Relaxed structures from a DFT study of an As vacancy near the interface of Al2O3 on As-terminated GaAs(001)

They can include metastable forms and reference structures, such as a clean host or a free molecule. Learned potentials proposed many of the starting structures, and made any amorphous part.

A periodic cell (Al112As111Ga96H8O156, charge -1), relaxed in HSE06:
483
Lattice="11.3358 11.3358 0 -11.3358 11.3358 0 -0.0883 -0.3394 31.3893" pbc="T T T"
As -1.702 14.821 0.039
As -1.747 3.444 0.181
As 1.156 6.549 0.287
As -3.801 7.331 0.318
As -7.71 14.878 0.262
As 3.627 14.881 0.268
As 1.123 17.863 0.26
As -3.798 18.672 0.312
As 0.861 11.744 0.384
As -10.463 11.753 0.387
H 0.083 5.495 0.521
H 0.052 16.809 0.504
As -1.009 21.375 0.548
As -1.018 10.025 0.55
As -6.471 10.158 0.727
As 4.86 10.157 0.735
As -4.769 11.932 0.912
As 6.565 11.932 0.914
Ga -2.759 16.634 1.393
Ga -2.769 5.323 1.455
Ga -0.169 13.879 1.631
Ga -0.143 2.519 1.702
Ga 2.728 5.29 1.707
Ga -5.954 14.031 1.74
Ga 5.38 14.027 1.748
Ga 2.712 16.627 1.7
Ga 0.053 8.079 1.818
Ga 0.043 19.413 1.801
Ga -5.443 8.188 1.884
Ga 5.9 8.184 1.883
Ga -8.571 11.026 1.88
Ga 2.759 11.028 1.877
Ga -2.758 10.95 2.075
Ga 8.579 10.949 2.075
As -4.258 15.316 3
As 7.065 15.316 3.021
As -1.478 6.701 3.142
As 4.25 6.748 3.065
As -1.488 18.025 3.119
As 4.24 18.083 3.065
As 1.351 3.868 3.179
As 1.33 15.201 3.163
As 1.449 20.825 3.249
As 1.451 9.497 3.255
As -7.2 12.511 3.277
As -1.395 12.506 3.296
As 4.13 12.51 3.278
As 9.938 12.485 3.327
As -4.186 9.546 3.454
As 7.15 9.546 3.453
Ga -5.671 16.668 4.513
Ga 5.65 16.666 4.525
Ga -0.052 5.302 4.582
Ga 2.878 8.082 4.631
Ga 0.01 10.98 4.638
Ga -2.923 13.917 4.584
Ga 8.41 13.914 4.597
Ga -0.06 16.642 4.574
Ga 2.872 19.415 4.636
Ga -2.776 8.059 4.732
Ga -5.723 11.048 4.665
Ga 5.611 11.046 4.665
Ga -8.605 13.876 4.704
Ga 2.72 13.88 4.693
Ga -2.777 19.386 4.724
Ga 0.012 22.298 4.655
As -1.471 3.929 6.044
As 1.409 6.69 6.016
As -7.109 9.568 6.048
As 4.227 9.566 6.048
As -4.276 12.46 6.04
As 7.055 12.455 6.045
As -7.094 15.29 6.012
As -1.475 15.266 6.041
As 4.237 15.276 6.016
As 1.398 18.027 6.022
As -4.29 6.687 6.055
As -1.382 9.554 6.069
As -9.951 12.392 6.094
As 1.385 12.39 6.09
As -4.294 18.023 6.058
As -1.392 20.881 6.078
Ga -2.842 10.996 7.441
Ga -0.057 2.484 7.468
Ga -2.866 5.31 7.499
Ga 2.825 5.323 7.479
Ga 0.033 8.129 7.465
Ga -5.674 8.158 7.457
Ga 5.654 8.158 7.465
Ga -8.517 10.978 7.497
Ga 2.817 10.973 7.498
Ga 8.485 10.994 7.452
Ga -0.058 13.816 7.46
Ga -5.699 13.868 7.455
Ga 5.634 13.851 7.469
Ga -2.87 16.646 7.499
Ga 2.817 16.645 7.47
Ga 0.02 19.466 7.479
As 1.391 3.891 8.877
As -1.416 6.737 8.874
As 4.231 6.757 8.895
As 1.414 9.534 8.905
As -4.248 9.572 8.868
As 7.072 9.575 8.878
As -7.088 12.426 8.875
As -1.442 12.394 8.892
As 4.246 12.402 8.889
As 9.888 12.403 8.898
As -4.285 15.237 8.91
As 1.392 15.211 8.872
As 7.063 15.232 8.907
As -1.437 18.076 8.884
As 4.242 18.074 8.866
As 1.407 20.891 8.905
Ga -0.019 5.312 10.31
Ga -2.831 8.145 10.302
Ga -0.025 10.943 10.305
Ga -5.646 11.023 10.284
Ga 5.668 10.992 10.327
Ga -8.517 13.822 10.308
Ga -2.853 13.818 10.311
Ga 2.811 13.799 10.312
Ga 8.48 13.819 10.334
Ga -0.029 16.633 10.286
Ga -5.676 16.693 10.317
Ga 5.655 16.672 10.305
Ga -2.856 19.491 10.317
Ga 2.826 19.463 10.297
Ga -0.033 22.302 10.317
Ga 2.821 8.143 10.358
As -7.064 9.568 11.649
As -1.466 3.944 11.744
As -4.231 6.718 11.728
As -1.446 9.543 11.749
As 4.249 9.567 11.748
As 1.404 12.342 11.702
As -9.936 12.397 11.714
As -7.101 15.278 11.711
As -1.479 15.271 11.716
As 4.242 15.253 11.699
As 1.413 18.025 11.691
As -1.454 20.894 11.743
As 1.402 6.691 11.758
As -4.223 12.395 11.751
As 7.09 12.403 11.752
As -4.262 18.081 11.766
Ga -0.071 13.773 13.025
Ga -0.046 2.494 13.105
Ga -5.629 8.199 13.074
Ga -8.487 10.94 13.073
Ga -5.595 13.936 13.085
Ga 5.682 13.876 13.125
Ga 2.811 16.622 13.15
Ga -0.054 19.385 13.091
Ga 2.855 5.319 13.213
Ga -0.061 8.076 13.162
Ga 5.682 8.189 13.198
Ga -2.821 10.97 13.224
Ga 2.839 10.974 13.188
Ga 8.486 10.979 13.213
Ga -2.827 16.71 13.241
Ga -2.885 5.312 13.269
As -6.981 12.423 14.384
As 1.372 15.1 14.437
As 1.403 20.81 14.428
As 1.425 9.435 14.52
As 4.256 12.505 14.517
As 4.31 18.119 14.47
As 1.391 3.876 14.586
As -4.273 9.519 14.614
As 7.077 9.557 14.633
As -1.378 12.419 14.557
As 9.958 12.422 14.556
As -1.426 6.693 14.688
As 4.284 6.73 14.663
As 7.041 15.197 14.696
As -4.252 15.265 14.668
As -1.402 18.1 14.667
Ga -8.721 13.437 15.671
Ga 0.124 10.948 15.923
Ga -5.629 11.095 15.928
Ga 5.648 11.084 15.933
Ga -0.131 16.359 15.891
Ga 2.837 19.467 15.872
Ga 0.081 22.24 15.881
Ga 2.784 13.819 16.008
Ga 5.49 16.63 16.021
Ga -0.081 5.153 16.122
Ga 2.714 8.048 16.134
Ga -2.777 8.207 16.133
Ga 8.527 13.733 16.119
Ga -2.748 13.784 16.146
As -5.853 16.475 16.128
Ga -2.886 19.469 16.201
As 1.927 17.388 16.972
As 9.548 10.139 17.122
As -7.615 10.153 17.122
As -1.795 10.175 17.144
As 3.679 10.171 17.185
As -9.432 11.862 17.365
As 1.861 11.928 17.413
As 3.682 15.695 17.432
Ga -4.328 17.941 17.421
As -1.242 3.563 17.542
As -4.297 6.682 17.496
As -1.11 14.885 17.542
As 1.401 6.47 17.595
As 7.028 12.326 17.565
As -4.293 12.366 17.562
H -5.4 13.435 17.728
H 0.343 7.527 17.831
H 5.939 13.413 17.757
H 1.49 17.704 18.381
Al -2.664 5.202 18.581
Al -2.659 16.521 18.568
Al -1.304 9.86 19.415
Al -1.314 21.173 19.387
Al -7.107 10.247 19.481
Al 4.235 10.271 19.532
Al 6.379 7.384 19.647
O -1.615 6.127 19.655
Al -4.955 7.383 19.714
O -1.596 17.424 19.69
O -0.458 19.664 19.945
O -0.45 8.359 19.976
O -6.294 8.714 19.993
O 5.067 8.792 20.119
O -2.934 10.134 20.123
O 8.412 10.145 20.115
O -8.778 10.293 20.141
O -6.044 11.607 20.078
O 5.3 11.652 20.097
O -3.17 4.355 20.156
O 2.28 7.602 20.242
O 2.562 10.372 20.202
O -8.618 13.29 20.229
O -3.105 15.621 20.169
O 2.216 18.811 20.233
Al -4.075 11.458 20.279
Al 7.262 11.466 20.261
O 2.718 13.345 20.28
Al 1.547 5.929 20.445
Al 1.198 9.107 20.406
O 0.048 10.672 20.417
Al 1.472 11.923 20.417
O -5.88 14.578 20.395
O 5.47 14.593 20.437
Al 1.166 20.393 20.374
O 0.066 21.976 20.396
O -6.217 6.251 20.453
O 5.087 6.263 20.479
Al -9.854 11.879 20.457
O 0.265 1.931 20.615
O 0.339 4.609 20.561
O 2.832 4.649 20.638
O -3.096 12.926 20.582
O 8.245 12.945 20.565
Al -6.904 13.116 20.557
Al 4.433 13.141 20.584
O 0.249 13.303 20.623
O 0.358 15.962 20.634
Al -7.41 7.538 20.692
Al 3.963 7.588 20.747
O 7.724 7.742 20.778
O -3.609 7.752 20.775
Al -4.106 14.401 20.799
Al 7.241 14.411 20.817
O 2.84 16.025 20.833
Al 1.537 17.239 20.808
Al 1.525 3.274 20.877
Al -1.446 4.76 20.879
Al -1.756 7.429 20.887
Al -1.455 16.084 20.916
Al -1.783 18.737 20.89
Al 1.525 14.604 20.957
Al 4.553 4.701 21.099
Al 4.588 16.035 21.151
Al -1.36 1.655 21.275
Al -1.361 13 21.299
Al -3.475 9.235 21.849
Al 7.85 9.228 21.825
O -1.642 3.271 22.046
O -1.626 6.061 22.121
O -4.155 10.907 22.11
O 7.193 10.916 22.099
O -1.63 14.596 22.092
O -1.754 20.217 22.134
O 1.056 20.38 22.149
O -1.752 8.895 22.151
O 1.045 9.069 22.178
O -1.605 17.383 22.169
O 1.366 6.346 22.313
O -9.517 11.92 22.28
O 1.762 11.975 22.295
O -6.932 13.025 22.325
O -7.575 7.711 22.427
Al -0.426 10.116 22.377
O 4.393 13.049 22.357
Al -0.431 21.419 22.351
O 3.774 7.724 22.481
O -1.21 11.734 22.504
O 10.134 11.708 22.465
O 1.324 17.705 22.524
O -4.345 14.264 22.578
O 7.01 14.264 22.597
O 1.509 3.432 22.812
O -6.558 15.827 22.825
O 1.471 14.787 22.905
O 4.852 15.877 22.867
Al 2.054 7.871 22.955
O -7.189 10.22 22.963
O 4.125 10.263 23.015
Al -7.89 11.716 23.032
Al 3.39 11.744 23.025
Al 2.07 19.252 23.001
O -4.657 8.506 23.163
O 6.677 8.54 23.177
Al -6.395 8.784 23.263
Al 4.936 8.827 23.275
Al -2.758 3.073 23.404
Al 5.455 13.948 23.448
Al -5.912 13.98 23.411
Al -2.787 14.404 23.406
Al 1.387 1.799 23.508
Al 1.321 5.082 23.528
Al 1.331 13.144 23.576
Al -3.844 11.565 23.733
Al 7.508 11.56 23.722
Al 1.306 16.397 23.712
Al -1.81 5.959 23.831
Al -1.807 17.267 23.887
O -0.176 10.312 24.189
O -2.722 12.887 24.218
O 8.649 12.881 24.19
O -0.162 21.613 24.159
O -5.346 12.272 24.344
O -2.816 4.525 24.363
O 6.022 12.279 24.361
O -2.86 15.849 24.363
O -0.004 1.729 24.509
O -0.213 5.416 24.508
O 2.715 5.616 24.518
O -2.583 7.39 24.456
O 8.647 10.421 24.547
Al -1.312 11.745 24.515
Al 10.046 11.72 24.458
O -8.572 12.489 24.484
O 2.732 12.491 24.502
O -2.581 18.722 24.46
Al 4.566 5.062 24.557
O 2.029 8.437 24.635
O -2.709 10.422 24.559
O -0.049 13.125 24.613
Al 4.614 16.393 24.599
O 2.761 16.926 24.599
O -0.245 16.7 24.652
O 2.06 19.812 24.657
Al -4.589 7.664 24.817
Al 6.73 7.681 24.814
O -6.408 8.227 24.935
O -6.355 14.677 24.936
O -5.026 5.933 25.036
O 4.928 8.264 24.952
O 4.982 14.664 24.957
O -5.074 17.282 24.998
Al -2.22 8.899 25.323
Al -2.214 20.23 25.314
Al 0.767 9.485 25.358
Al 0.774 20.846 25.374
Al -3.794 4.905 25.842
Al -7.855 9.003 25.788
Al 3.458 9.012 25.774
Al -3.858 16.246 25.816
O -7.09 10.595 25.942
O 4.234 10.605 25.967
Al -5.738 11.715 25.98
Al 5.602 11.703 25.987
Al -8.483 11.878 26.166
Al 2.845 11.873 26.172
Al -0.009 1.972 26.261
Al -0.492 5.075 26.286
Al 2.668 6.051 26.305
O -3.756 8.51 26.263
O 7.586 8.525 26.257
O -0.618 8.749 26.282
O 1.905 10.323 26.34
O -0.604 20.092 26.285
O 4.078 5.042 26.423
O -9.424 10.34 26.36
Al -0.032 13.313 26.386
Al 2.737 17.364 26.378
O -1.057 11.861 26.512
O 10.323 11.859 26.478
O 4.161 16.378 26.486
Al -0.521 16.454 26.478
O -2.273 5.612 26.625
O -2.355 16.944 26.602
O -0.685 3.455 26.709
Al -6.616 14.748 26.707
Al 4.756 14.728 26.727
O 1.674 1.829 26.818
O -6.897 12.86 26.812
O 4.46 12.861 26.829
O 1.69 13.18 26.827
O 1.07 5.637 26.934
O 3.126 7.683 26.935
O -4.367 11.412 26.916
O 6.971 11.392 26.924
O -0.71 14.801 26.974
O -4.803 15.213 26.959
O 6.588 15.187 26.966
O 1.133 16.954 26.956
O 3.166 19.021 26.955
Al -3.608 8.376 27.987
Al 7.734 8.417 27.98
Al -0.226 8.697 28.091
Al -0.207 20.058 28.094
Al 10.322 11.707 28.249
Al -1.02 11.657 28.276
Al -2.451 5.602 28.401
O -7.508 14.519 28.393
O 3.779 14.493 28.415
Al -2.511 16.986 28.375
O -3.868 6.705 28.496
O -3.899 18.093 28.496
Al 1.615 2.329 28.551
O -1.929 8.617 28.618
Al -4.406 11.492 28.626
Al 6.934 11.465 28.634
Al 1.706 13.686 28.564
O -1.911 19.964 28.613
O 1.014 7.614 28.669
Al 2.936 7.705 28.728
O 0.19 10.35 28.655
Al 4.445 12.736 28.727
Al -6.898 12.762 28.718
O -0.141 13.107 28.742
Al -4.547 14.93 28.726
Al 6.825 14.901 28.736
O -0.79 16.847 28.653
O 1.042 18.975 28.674
Al 2.965 19.054 28.746
O 0.2 21.723 28.654
O -0.204 1.845 28.776
O -2.84 3.984 28.92
O -0.793 5.449 28.89
Al 1.024 5.729 28.864
O -2.874 15.366 28.883
Al 1.046 17.084 28.879
O 2.887 5.902 29.045
O -6.202 11.119 28.994
O 5.133 11.097 29
O -5.096 13.277 28.973
O 6.234 13.263 28.981
O -2.551 11.349 29.108
O 8.803 11.375 29.093
O 2.66 12.232 29.07
O -8.692 12.261 29.064
Al -0.784 14.881 29.056
O 1.071 15.235 29.131
O 2.911 17.243 29.057
O 1.088 3.89 29.178
O -4.243 9.519 29.204
O 7.129 9.55 29.21
O -6.483 7.789 29.278
O 4.826 7.802 29.276
Al -0.782 3.577 29.362
O -8.38 9.441 29.364
O 2.918 9.427 29.362
O -5.678 16.228 29.404
O 5.671 16.195 29.396
Al 3.895 4.505 29.606
Al -9.572 10.76 29.551
Al 1.739 10.755 29.554
Al 3.909 15.833 29.615
Al -5.211 6.567 29.728
Al 6.106 6.598 29.734
Al -6.552 9.55 29.717
Al 4.722 9.551 29.73
Al 8.816 9.76 29.934
Al -2.557 9.73 29.95
H -4.478 11.761 30.846
H 6.856 11.765 30.849

A periodic cell (Al112As111Ga96H8O156, charge -2, net moment 1 μB), relaxed in HSE06:
483
Lattice="11.3358 11.3358 0 -11.3358 11.3358 0 -0.0883 -0.3394 31.3893" pbc="T T T"
As -1.699 3.467 0.048
As -1.696 14.808 0.039
As 1.144 6.532 0.265
As -3.796 7.314 0.307
As -7.708 14.874 0.261
As 3.636 14.877 0.259
As 1.131 17.856 0.263
As -3.804 18.65 0.305
As -10.468 11.734 0.385
As 0.87 11.731 0.379
H 0.069 5.477 0.488
As -1.009 10.013 0.546
H 0.06 16.799 0.495
As -1.014 21.355 0.546
As -6.472 10.14 0.745
As 4.866 10.14 0.724
As -4.77 11.916 0.921
As 6.567 11.916 0.909
Ga -2.75 5.281 1.394
Ga -2.757 16.618 1.392
Ga -0.166 2.523 1.635
Ga -0.163 13.862 1.629
Ga 2.712 5.279 1.702
Ga -5.957 14.016 1.743
Ga 5.385 14.014 1.739
Ga 2.717 16.613 1.7
Ga 0.054 8.058 1.807
Ga 0.043 19.398 1.803
Ga -5.432 8.163 1.883
Ga 5.898 8.168 1.877
Ga -8.577 11.012 1.882
Ga 2.766 11.009 1.871
Ga -2.753 10.931 2.075
Ga 8.578 10.935 2.074
As -4.257 15.301 3
As 7.082 15.297 2.998
As -1.481 6.671 3.117
As 4.246 6.732 3.06
As -1.487 18.008 3.119
As 4.246 18.066 3.066
As 1.333 3.847 3.161
As 1.456 9.476 3.246
As 1.337 15.183 3.163
As -7.205 12.498 3.279
As -1.389 12.488 3.296
As 4.136 12.492 3.27
As 9.942 12.488 3.299
As 1.447 20.811 3.251
As 7.151 9.528 3.45
As -4.179 9.524 3.456
Ga 5.666 16.642 4.511
Ga -5.674 16.653 4.512
Ga -0.056 5.285 4.573
Ga 2.879 8.064 4.631
Ga 0.019 10.958 4.635
Ga -2.92 13.899 4.584
Ga 8.413 13.897 4.588
Ga -0.055 16.625 4.573
Ga 2.875 19.4 4.635
Ga 0.008 22.296 4.642
Ga -2.764 8.028 4.724
Ga -5.722 11.03 4.663
Ga 5.614 11.029 4.663
Ga -8.615 13.868 4.697
Ga 2.73 13.86 4.692
Ga -2.775 19.371 4.725
As -1.472 3.912 6.041
As 1.408 6.67 6.012
As 4.231 9.548 6.049
As -7.107 9.551 6.05
As -4.274 12.441 6.037
As 7.062 12.436 6.041
As -1.471 15.248 6.04
As -7.098 15.274 6.01
As 4.253 15.254 6.01
As 1.403 18.009 6.021
As -4.277 6.655 6.051
As -1.373 9.528 6.064
As -9.953 12.378 6.092
As 1.397 12.367 6.088
As -4.292 18.006 6.057
As -1.388 20.87 6.071
Ga -5.663 8.131 7.444
Ga -2.835 10.973 7.433
Ga -0.06 2.468 7.47
Ga -2.865 5.278 7.515
Ga 2.822 5.305 7.481
Ga 0.039 8.107 7.471
Ga 5.657 8.139 7.47
Ga -8.519 10.963 7.5
Ga 2.826 10.951 7.508
Ga 8.488 10.975 7.455
Ga -5.701 13.848 7.454
Ga -0.048 13.796 7.454
Ga 5.643 13.829 7.475
Ga -2.867 16.629 7.501
Ga 2.832 16.627 7.462
Ga 0.025 19.453 7.476
As 1.387 3.873 8.878
As -1.417 6.72 8.879
As 4.233 6.735 8.896
As -4.243 9.547 8.855
As 1.425 9.51 8.915
As 7.077 9.554 8.882
As -7.089 12.411 8.877
As -1.431 12.37 8.882
As 4.261 12.378 8.899
As 9.889 12.382 8.901
As -4.285 15.218 8.909
As 1.411 15.188 8.859
As 7.071 15.188 8.933
As -1.43 18.06 8.882
As 4.261 18.051 8.859
As 1.408 20.872 8.911
Ga -0.029 5.286 10.316
Ga -2.832 8.133 10.308
Ga -0.019 10.924 10.307
Ga -5.645 10.988 10.272
Ga 5.684 10.97 10.348
Ga -8.525 13.806 10.318
Ga -2.845 13.794 10.299
Ga 2.823 13.78 10.317
Ga -0.002 16.617 10.269
Ga 5.661 16.644 10.314
Ga -5.682 16.666 10.325
Ga -2.85 19.47 10.326
Ga 2.856 19.451 10.29
Ga -0.033 22.289 10.329
Ga 2.836 8.119 10.376
Ga 8.486 13.765 10.377
As -4.229 6.699 11.73
As -7.069 9.568 11.661
As 1.415 12.321 11.703
As -9.938 12.377 11.721
As -4.213 12.357 11.723
As -1.447 15.243 11.687
As 4.252 15.221 11.717
As -7.117 15.266 11.722
As 1.454 17.998 11.67
As -1.462 3.914 11.758
As 1.388 6.677 11.755
As -1.45 9.541 11.756
As 4.275 9.54 11.767
As 7.119 12.322 11.817
As -4.264 18.058 11.766
As -1.454 20.875 11.754
Ga -5.627 13.849 13.047
Ga -0.058 13.753 13.028
Ga 0.001 19.382 13.044
Ga -0.036 2.472 13.129
Ga -5.627 8.188 13.068
Ga -8.48 10.952 13.111
Ga 5.704 13.839 13.137
Ga 2.787 5.282 13.232
Ga -0.074 8.063 13.164
Ga 5.704 8.163 13.237
Ga -2.82 10.97 13.246
Ga 2.851 10.95 13.191
Ga 2.821 16.6 13.169
Ga -2.795 16.681 13.194
Ga -2.88 5.294 13.272
Ga 8.492 10.864 13.338
As -7.035 12.443 14.424
As 1.401 20.807 14.437
As 1.408 9.436 14.513
As 4.3 12.443 14.525
As 1.388 15.054 14.459
As 4.314 18.111 14.475
As 1.398 3.801 14.61
As -4.279 9.511 14.613
As -1.364 12.428 14.588
As 9.967 12.393 14.576
As -4.189 15.163 14.565
As -1.323 18.065 14.58
As -1.428 6.681 14.691
As 4.208 6.774 14.655
As 7.051 15.179 14.702
As 7.132 9.361 14.81
Ga -6.002 16.254 15.74
Ga 0.126 10.939 15.922
Ga -5.65 11.094 15.904
Ga -0.116 16.343 15.887
Ga 2.841 19.469 15.88
Ga 0.14 22.277 15.924
Ga 5.675 11.005 15.961
Ga -8.433 13.716 15.987
Ga 2.834 13.775 16.001
Ga 5.502 16.622 16.018
Ga -0.053 5.132 16.095
Ga -2.786 8.195 16.126
Ga 8.542 13.714 16.131
Ga -2.784 13.786 16.138
Ga 2.656 8.06 16.153
Ga -2.572 19.283 16.409
As 1.945 17.366 16.973
As -7.626 10.155 17.13
As -1.788 10.153 17.148
As 9.593 10.152 17.127
As 3.675 10.152 17.223
As -9.425 11.884 17.377
As 1.877 11.911 17.405
As 3.703 15.669 17.423
As -1.249 3.585 17.545
As -4.311 6.694 17.5
As -4.29 12.339 17.539
As -7.166 15.19 17.499
As 1.367 6.485 17.606
As 7.039 12.301 17.564
As -1.5 15.25 17.567
H -5.4 13.434 17.71
H 5.946 13.386 17.741
H 0.282 7.528 17.799
Al -2.75 17.354 18.108
H 1.516 17.669 18.389
Al -2.677 5.215 18.586
Al -1.294 9.873 19.427
Al -1.332 21.178 19.406
Al -7.118 10.266 19.478
Al 4.208 10.308 19.595
O -1.65 6.153 19.67
Al -4.961 7.415 19.717
O -1.727 17.505 19.671
O -0.422 8.37 19.983
O -6.299 8.74 20.004
Al -4.306 17.577 20.046
O -0.432 19.675 19.956
O 8.359 10.082 20.105
O -2.918 10.221 20.124
O -6.056 11.625 20.068
O 5.283 11.719 20.081
O -3.187 4.357 20.155
O -8.779 10.326 20.172
O 2.516 10.448 20.196
Al -4.08 11.542 20.236
O 2.21 18.852 20.233
O 2.372 7.603 20.274
O 5.011 8.975 20.322
Al 7.228 11.441 20.262
O -8.647 13.317 20.268
O 2.681 13.392 20.281
O -6.226 6.274 20.441
Al 1.244 9.11 20.403
O 0.026 10.698 20.43
Al -9.888 11.92 20.413
Al 1.44 11.963 20.41
O 5.441 14.62 20.435
Al 1.172 20.435 20.394
O 0.038 22.002 20.419
Al 1.565 5.967 20.498
O 5.216 6.154 20.538
O -3.139 13.066 20.522
O -5.907 14.549 20.485
O 0.228 1.971 20.582
O 0.328 4.655 20.575
O 8.219 12.933 20.556
Al -6.936 13.106 20.582
Al 4.398 13.178 20.579
O 0.214 13.343 20.577
O 0.298 16.024 20.594
O 2.81 4.667 20.707
Al -7.418 7.559 20.691
Al 4.142 7.571 20.712
O -3.607 7.817 20.76
Al 7.215 14.409 20.802
O -3.507 16.053 20.805
O 2.802 16.067 20.804
Al 1.5 17.284 20.796
Al 1.493 3.3 20.895
Al -1.46 4.785 20.885
Al -1.754 7.457 20.903
Al 1.471 14.66 20.92
Al -1.569 16.175 20.873
O -3.534 18.936 20.949
Al -4.172 14.482 20.951
Al -1.707 18.799 20.969
Al 4.555 16.063 21.137
Al 4.516 4.656 21.162
Al -1.385 1.683 21.259
Al -1.392 13.045 21.26
Al 7.814 9.189 21.794
Al -3.469 9.309 21.826
O -1.671 3.291 22.041
O -1.696 14.638 22.031
O -1.633 6.082 22.137
O -1.748 8.942 22.135
O 7.182 10.907 22.093
O -4.15 10.983 22.093
O -1.745 20.299 22.144
O 1.067 9.093 22.168
O -1.458 17.436 22.178
O 1.051 20.419 22.169
O 1.344 6.37 22.349
Al -0.409 10.167 22.337
O -9.613 11.948 22.283
O 1.718 12.007 22.289
O -7.57 7.725 22.427
O -6.979 12.976 22.354
O 4.369 13.021 22.352
Al -0.418 21.502 22.367
O 3.825 7.644 22.468
O -1.235 11.785 22.478
O 10.128 11.782 22.493
O 1.337 17.742 22.519
O 6.981 14.251 22.585
O -4.377 14.135 22.69
O 1.458 3.444 22.831
O 4.814 15.905 22.846
Al 2.105 7.89 22.912
O 1.438 14.821 22.874
O -6.568 15.772 22.872
O -7.279 10.21 23.022
Al -7.997 11.701 23.023
Al 3.34 11.731 23.015
Al 2.076 19.29 23.002
O 3.984 10.209 23.129
O -4.66 8.564 23.152
O 6.673 8.571 23.194
Al 4.925 8.823 23.227
Al -6.401 8.812 23.259
Al -2.788 3.072 23.392
Al 5.446 13.892 23.45
Al -2.79 14.415 23.414
Al 1.314 1.819 23.542
Al -5.959 13.896 23.474
Al 1.302 5.095 23.555
Al 1.326 13.186 23.565
Al 7.515 11.544 23.711
Al -3.839 11.614 23.729
Al 1.296 16.427 23.691
Al -1.818 5.953 23.849
Al -1.79 17.284 23.871
O -0.165 10.351 24.153
O 8.612 12.897 24.213
O -0.13 21.709 24.176
O -2.701 12.915 24.259
O -2.854 15.873 24.346
O -2.842 4.522 24.352
O -2.597 7.402 24.437
O -5.354 12.244 24.388
O 6.012 12.251 24.352
O 2.716 5.587 24.533
O -2.704 10.447 24.54
Al -1.305 11.765 24.503
Al 10.032 11.771 24.512
O -8.638 12.471 24.492
O 2.722 12.519 24.492
O -2.582 18.723 24.451
O -0.053 1.835 24.598
Al 4.554 5.032 24.573
O -0.24 5.382 24.559
O 2.027 8.414 24.612
O 8.661 10.439 24.567
O -0.048 13.157 24.608
Al 4.599 16.395 24.57
O 2.748 16.934 24.593
O -0.242 16.706 24.655
O 2.051 19.831 24.668
Al -4.59 7.681 24.794
Al 6.695 7.684 24.807
O -6.405 8.24 24.928
O 4.922 8.266 24.929
O 4.982 14.665 24.932
O -5.043 5.95 25.012
O -6.417 14.638 24.973
O -5.084 17.274 25.002
Al -2.225 8.917 25.293
Al 0.77 9.485 25.302
Al -2.233 20.229 25.305
Al 0.768 20.879 25.376
Al 3.458 9.018 25.73
Al -3.826 4.913 25.819
Al -7.853 8.996 25.782
Al -3.856 16.252 25.81
O -7.11 10.589 25.977
O 4.232 10.605 26.001
Al -5.742 11.686 26.015
Al 5.604 11.693 25.989
O -3.755 8.532 26.243
O -0.615 8.76 26.242
Al -8.499 11.881 26.177
Al 2.841 11.872 26.154
Al 2.681 6.062 26.298
O 7.569 8.518 26.25
O 1.895 10.328 26.293
O -0.615 20.105 26.268
Al -0.018 2.004 26.369
Al -0.508 5.106 26.36
O -9.452 10.358 26.395
Al -0.024 13.321 26.378
Al 2.729 17.361 26.368
O 4.084 5.044 26.454
O -1.043 11.87 26.509
O 10.301 11.886 26.505
Al -0.521 16.449 26.466
O 4.151 16.372 26.468
O -2.31 5.622 26.596
O -2.35 16.937 26.606
Al -6.634 14.738 26.729
Al 4.75 14.727 26.704
O 1.697 1.87 26.822
O -6.894 12.846 26.844
O 4.468 12.869 26.818
O 1.695 13.182 26.826
O -0.695 3.492 26.945
O 1.089 5.651 26.925
O 3.138 7.696 26.916
O -4.369 11.383 26.948
O 6.977 11.397 26.926
O 6.57 15.191 26.946
O 3.165 19.015 26.95
O -0.704 14.801 26.983
O -4.804 15.203 26.953
O 1.129 16.95 26.958
Al -3.604 8.412 27.965
Al 7.722 8.407 27.972
Al -0.209 8.709 28.051
Al -0.217 20.042 28.078
Al -1.004 11.665 28.27
Al 10.33 11.681 28.268
Al -2.476 5.651 28.376
O -7.567 14.5 28.415
O 3.779 14.496 28.408
Al -2.507 16.978 28.378
O -3.886 6.746 28.478
O -3.901 18.082 28.49
Al 1.709 2.362 28.559
O -1.912 8.626 28.587
O 0.207 10.356 28.64
Al 6.942 11.478 28.635
Al 1.716 13.688 28.562
O -1.921 19.952 28.601
O -0.137 1.798 28.742
O 1.032 7.637 28.65
Al 2.954 7.72 28.707
Al -4.397 11.473 28.655
Al -6.893 12.739 28.735
Al 4.453 12.743 28.716
Al -4.543 14.921 28.717
Al 6.818 14.919 28.714
O -0.791 16.841 28.675
O 1.034 18.967 28.663
Al 2.955 19.052 28.738
O 0.188 21.695 28.663
O -0.791 5.511 28.769
O -0.126 13.109 28.753
O -2.851 4.025 28.87
Al 1.035 5.757 28.856
O -2.876 15.36 28.889
Al 1.045 17.08 28.875
O -6.195 11.105 29.024
O 5.148 11.111 29.005
O -5.105 13.275 28.983
O 6.243 13.277 28.973
Al -0.773 3.574 29.085
O 1.087 3.913 29.125
O 2.896 5.92 29.052
O -2.528 11.36 29.115
O 8.805 11.364 29.105
O -8.679 12.24 29.073
O 2.67 12.234 29.067
Al -0.772 14.879 29.06
O 1.081 15.236 29.134
O 2.91 17.244 29.054
O -4.21 9.533 29.211
O 7.121 9.541 29.206
O -6.493 7.799 29.279
O 4.842 7.802 29.258
O 2.94 9.436 29.35
O -8.4 9.433 29.371
O -5.689 16.215 29.387
O 5.67 16.211 29.379
Al -9.588 10.756 29.547
Al 1.754 10.754 29.544
Al 3.886 4.512 29.61
Al 3.912 15.837 29.606
Al -5.216 6.584 29.717
Al 6.102 6.585 29.72
Al -6.59 9.548 29.739
Al 4.749 9.552 29.714
Al -2.522 9.732 29.934
Al 8.808 9.74 29.932
H 6.869 11.747 30.847
H -4.474 11.745 30.856
